Calculated properties

- 4H-silicon carbide [P63mc, hexagonal], complex of a vanadium-on-Si substitution and a Cl-on-C substitution, on the quasi-cubic site of C and the quasi-cubic site of Si, net spin 1 μB at charge +3 and 2 μB at charge +2: HSE06 (remark: such barriers missed their lab check, and real ones can be far lower) non-radiative electron-capture barrier by Marcus theory, starting from charge state +3 2.05 eV, activation barrier for capture of a hole at charge +2, Marcus model 0.01 eV
- zincblende gallium phosphide [F-43m, cubic], point defect Vac_P, net spin 0 μB at charge +3 and 1 μB at charge +2: DD-r2SCAN (remark: one charge is never the lowest (negative U); other motions may carry the capture; such barriers missed their lab check, and real ones can be far lower) non-radiative electron-capture barrier by Marcus theory, starting from charge state +3 1.83 eV